First-principles data

transition-state theory on optB88-vdW//r2SCAN+rVV10 predicts that the reaction MoO2Cl2 → MoO2Cl* + Cl* at a full inhibitor layer of (dimethylamino)trimethylsilane (bound by SiMe3(NMe2) → SiC5H14N* + ½ H2; 2.2 per nm²), less one molecule per cell, on bare Ru(10-10) (0.92 nm² cell, gas at 10 Pa) (remark: not checked against measurements; its electronic state is in doubt; r2SCAN+rVV10's magnetism here may be an artefact; with estimated vibrations) has a base-10 logarithm of the reverse rate coefficient in s⁻¹ at 400 °C of 9.7 and a log10 of the forward turnover frequency in s⁻¹ at 400 °C, neglecting the reverse reaction of 4.2.
transition-state theory on r2SCAN+rVV10 gives the reaction Hf(NO3)4 → HfN4O12* (with its ring open) at a full inhibitor layer of acetic acid (bound by AcOH → C2H3O2* + ½ H2; 7.4 per nm²) on bare W(110) (1.48 nm² cell, gas at 10 Pa) (remark: not checked against measurements; from a constrained structure, not a true saddle; its electronic state is in doubt; other bonds change too; the inhibitors move aside, over an unknown barrier; the top may be a constrained point on the way into the layer; with estimated vibrations) a base-10 logarithm of the reverse rate coefficient in s⁻¹ at 250 °C of -19.4 and a log10 of the reactive uptake coefficient at 250 °C of -11.6.